amorphous InGaZnO₄ (a-InGaZnO₄), In atom (bonded to 6 O; 3.30 Å from the defect) at an O vacancy holding two H (charge 0; as two H on metals; the missing O was bonded to 2 In and 1 Zn; nearest metals In at 2.0 Å, In at 2.4 Å, Zn at 3.2 Å, Ga at 3.3 Å and Ga at 3.6 Å)
functional: LAK on r2SCAN geometries
remark: such values missed their lab check, which had only other elements; a learned potential made the glass
¹¹⁵In NMR quadrupolar coupling parameter C_Q: -215 MHz